Computed values

Task: estimate the rev-vdW-DF2 result for Nb2RuAg (P4/mmm).
Answer: calculated band gap E_g 0.00 eV

Task: estimate the GFN1-xTB (tight binding) result for W3MoS3Se5 (P3m1) (-3.6% biaxial strain in the (0001) plane, other dimensions held).
Answer: average electron effective mass 0.73 m0

Task: estimate the DFT-PBE result for B2AsSb (P3m1) ((0001) in-plane biaxial strain of -2.4%).
Answer: lowest ω_opt(Γ) (< 0 if imaginary) 108.5 1/cm

Q: What does PBE+D3(BJ) give for GaB3N3As (Cm)?
A: The theoretical density is 3.789 g cm⁻³, the average nearest-neighbor distance is 1.567 angstrom, the lattice parameter along the a axis is 14.01 angstrom, the unit cell dimension b is 2.842 angstrom, the c is 5.090 angstrom and the cell angle beta (conventional cell) is 108.7 degrees.

Q: What does DFT-PBE give for tetragonal scheelite VBiO4?
A: The lattice parameter along the a axis is 5.170 angstrom, the c is 11.77 angstrom, the theoretical density is 6.837 g cm⁻³ and the average nearest-neighbor distance is 1.859 angstrom.
Experiment gives it a = 5.147, c = 11.722 Å (tetragonal scheelite type). Experiment gives VBiO4 (pucherite, Pbcn) a density of 6.57 g/cm³ (calculated from X-ray cell).

Q: What does PBEsol+U give for GeTiO4 (Cmmm)?
A: The calculated band gap E_g is 1.30 eV.

Q: What does PET-OMat-S (machine-learned potential) give for alpha-MnTe (P63/mmc) (-3% biaxial strain in the (0001) plane) (remark: doubtful: it relaxed to a cell whose proportions differ from the given one's by over 8%)?
A: The strain-induced change in total energy is 5.703 meV/atom and the average in-plane stress (tensile positive) is -1.542 GPa.

Task: estimate the GLLB-SC result for Ca3SSe2 (P3m1).
Answer: directionally averaged hole effective mass (harmonic mean) 0.781 m0